* scandium gallium yttrium nitride Sc2Ga2YN5 (#119): SevenNet-l3i5 (machine-learned potential) (remark: without LO-TO splitting) highest zone-center phonon frequency 664 cm-1
* rock salt GaTe: PET-MAD-S 1.6 (machine-learned potential) (remark: doubtful: it includes the strain energy of another functional's geometry) formation energy -0.24 eV/atom; vs expt.: GaTe (C2/m): formation enthalpy -78.8 kJ/mol (298 K, calorimetry)
* V2Se2Te, 2D sheet: DFT-PBE (remark: doubtful) work function 4.96 eV
* GeBiSbTe4, 2D sheet: DFT (LDA) electron affinity 4.46 eV
* Hf2Ti7 (Amm2), +1% uniaxial strain along [100]: AM05 volume 17.7 Å³/atom
* Ta3C2Si (P63/mmc): r2SCAN+SOC density of states within about 0.4 eV of the Fermi level 0.431 states/eV per atom
* intermetallic BaLu2Hf (#187): DFT-PBEsol density of states within about 0.2 eV of the Fermi level 1.040 states/eV per atom, mean Fermi velocity 2.951 10⁵ m/s
* hafnium titanium tungsten nitride HfTi2W3N6 (#156): DFT-r2SCAN volume 10.2 Å³/atom
* yttrium platinum boride YPt4B (#191): PET-OMat-S (machine-learned potential) shear modulus (Hill average) 64.80 GPa, Young's modulus (Hill average) 173.8 GPa, elastic constant C11 289.1 GPa, elastic constant C12 125.0 GPa, elastic constant C13 126.6 GPa, elastic constant C33 302.1 GPa
* Al2PAs (#160), biaxial ε_∥ = +2.4%, (0001) plane: GW (G₀W₀@PBE) computed band gap 2.05 eV
* LiBiGe2O6 (P4/mmm): HSE03 computed smallest direct gap 3.145 eV
* lithium bismuth chloride Li2BiCl5 (#87): SevenNet-l3i5+D3(BJ) (machine-learned potential) shear modulus (Hill average) 10.33 GPa, Young's modulus (Hill average) 26.77 GPa, elastic constant C11 39.80 GPa, elastic constant C12 7.67 GPa, elastic constant C13 8.36 GPa, elastic constant C33 77.08 GPa
* potassium lanthanum magnesium oxide KLaMg2O4 (#123), biaxial ε_∥ = +3%, (001) plane: DFT-PBEsol volume 15.2 Å³/atom
* Cu2TlSe2O10 (#12): DFT-PBEsol largest spin moment on one atom 0.017 μB
* intermetallic Fe3Zn4 (#12): MACE-MPA-0 (machine-learned potential) (remark: doubtful: it relaxed to a cell whose proportions differ from the given one's by over 8%; without LO-TO splitting) highest zone-center phonon frequency 214 cm-1
* WMoSe3S (#156): PBE+D3(BJ) formation energy -0.70 eV/atom